C6H6ClNO (P21); SevenNet-l3i5+D3(BJ) (machine-learned potential) (remark: doubtful: it relaxed to a cell whose proportions differ from the given one's by over 8%); energy of formation -0.23 eV per atom
ScTaCoSi2 (C2/m, No. 12); TPSS (remark: doubtful: it includes the strain energy of another functional's geometry); energy of formation -0.74 eV per atom
TiCoGe (P63mc); LDA; energy of formation -0.67 eV per atom
Rb2SnSe2O8 (R-3m, No. 166); WC; hole mass (harmonic mean over directions) 2.367 m_e
PdTaF6 (Fm-3m, No. 225); PBEsol+DMFT; largest lasting moment of a d shell in the paramagnet 0.973 μB; largest instantaneous moment of a d shell 1.004 μB
LiScTiCoCu2Al3 (Pm, No. 6); HSE; volume 14.6 Å³ per atom
NbAg5Zn4 (P4/mmm, No. 123); GGA-PBEsol; lowest optical phonon at the zone centre (negative if imaginary) 41.69 cm⁻¹
LaClAt2 (R3m, No. 160); TASK; mean electron mass 8.96 electron masses